formula & symmetry & method & remark & result & measured \\
\hline
TbCuW$_{2}$O$_{8}$ & No. 2 & DFT-HSE06 & 4f levels left out & theoretical E$_{g}$^dir 2.80 eV; theoretical E$_{g}$^SOC 2.70 eV & - \\
Bi$_{24}$RuSb$_{7}$S$_{48}$(101) slab & No. 1 & r²SCAN+rVV10 & - & E$_{surf}$ 0.39 J/m² & - \\
GeMoO$_{4}$ & No. 12 & r²SCAN+U & - & net magnetization 0.00 μ_B/atom & - \\
FeV$_{2}$S$_{4}$ & No. 12 & DFT-r2SCAN & - & ΔE$_{f}$ -1.04 eV per atom & - \\
Zr$_{4}$ZnGa$_{3}$ & No. 25 & DFT-r2SCAN & - & volume per atom 19.2 Å^3/atom & - \\
Sc$_{4}$PS$_{3}$ & No. 221 & DFT-r2SCAN & - & theoretical band-gap energy 0.00 eV & - \\
Y3Fe2Ru4 & P-1 & r²SCAN+rVV10 & - & max. atomic moment 2.90 μ_B; μ_0M_s 0.44 T; absolute DOS spin polarization at E$_{F}$ 14 %; energy gain of the FM state over the most stable alternative spin configuration 13 meV per magnetic atom & - \\
Ba$_{2}$BN$_{2}$Br & No. 166 & r²SCAN+rVV10 & - & ΔE$_{f}$ -1.61 eV per atom & - \\
Fe$_{13}$O$_{15}$ & No. 2 & r²SCAN+U & - & ΔE$_{f}$ -1.50 eV per atom & - \\
Ta$_{4}$AlC$_{3}$ & No. 194 & DFT-HSE06 & - & theoretical band-gap energy 0.00 eV & band gap = 0 eV (β, metallic, no gap) \\
BaAg$_{2}$SnS$_{4}$ & No. 23 & a search for surface states (r²SCAN+rVV10) & may differ on a face or cut of like energy & theoretical in-gap extent of unoccupied surface states below the bulk CBM 0.00 eV; theoretical in-gap extent of occupied surface states above the bulk VBM 0.00 eV; theoretical energy range of the band gap covered by surface states 0.00 eV & - \\
Zr$_{5}$Bi & No. 65 & DFT-r2SCAN & - & max. atomic moment 0.14 μ_B; μ_0M_s 0.03 T; absolute DOS spin polarization at E$_{F}$ 7 %; energy gain of the FM state over the most stable alternative spin configuration 4 meV per magnetic atom & - \\
zirconium pentatelluride & No. 63 & r²SCAN+rVV10 & - & surface energy γ of the lowest-energy face in its most stable termination 0.14 J/m²; work function ϕ of the energetically favoured termination of the easiest-to-form crystal face 4.43 eV & - \\
ScTaB4 & Immm & r²SCAN+rVV10, with faces that a learned potential relaxed and DFT didn't & - & E$_{form}$ of a 5 nm particle from MLFF-relaxed slabs not re-relaxed in DFT -0.719 eV per atom & - \\
Sc$_{3}$Ga$_{5}$O$_{12}$ & No. 2 & DFT-r2SCAN & - & net magnetization 0.00 μ_B/atom & - \\
CoIr(011) slab & No. 51 & DFT-r2SCAN & - & E$_{surf}$ 2.38 J/m² & - \\